Computed values

- monoclinic hafnium(IV) oxide, In-on-Hf substitution paired with a Nb-on-Hf substitution (InHf–NbHf), charge +1, spin 1/2, about C1 symmetry, nucleus: In with 7 O at 2.09 to 2.34 Å, part of the defect, 2.21 Å from the atom with the most spin: PBEsol on HSE06 geometries ¹¹⁵In nuclear quadrupole coupling constant 98.5 MHz, Voronoi spin population of the atom -0.003 electrons
- bixbyite diindium trioxide, Mg-on-In substitution paired with a Mo-on-In substitution (MgIn–MoIn), charge +1, spin 1/2, on the In site with 6 O at a mean 2.18 Å and the In site with 6 O at a mean 2.19 Å, about C1 symmetry, nucleus: In with 6 O at 2.12 to 2.29 Å, 3.34 Å from the atom with the most spin: DD-PBE0 on HSE06 geometries (remark: the sign means little, as η is near 1) ¹¹⁵In nuclear quadrupole coupling constant -115 MHz
- wurtzite ZnO in P63mc, Cu on Zn's site next to In on Zn's site, charge +1, spin 1/2, about C1 symmetry, nucleus: In with 4 O at 2.03 to 2.06 Å, part of the defect, 3.39 Å from the atom with the most spin: PBEsol on HSE06 geometries ¹¹⁵In nuclear quadrupole coupling constant -66.4 MHz, Voronoi spin population of the atom -0.001 electrons